Computed values

[DFT (r2SCAN)] rhombohedral Ga4Pd2RhBa in R-3m: abs. cross section per particle volume (small sphere in water, 400–700 nm) = 24 μm²/μm³, abs. cross section per particle volume (small sphere in water, 700–1350 nm) = 5.6 μm²/μm³
[DFT (r2SCAN)] tetragonal Sn3Ru4Ti in I4/mmm: abs. cross section per particle volume (small sphere in water, 400–700 nm) = 7.8 μm²/μm³, abs. cross section per particle volume (small sphere in water, 700–1350 nm) = 3.2 μm²/μm³
[DFT (r2SCAN)] Au4InAl in C2/m: abs. cross section per particle volume (small sphere in water, 400–700 nm) = 17 μm²/μm³, abs. cross section per particle volume (small sphere in water, 700–1350 nm) = 2.6 μm²/μm³
[DFT (r2SCAN)] Nb3Mo2Rh in P4/mmm: abs. cross section per particle volume (small sphere in water, 400–700 nm) = 10 μm²/μm³, abs. cross section per particle volume (small sphere in water, 700–1350 nm) = 2.4 μm²/μm³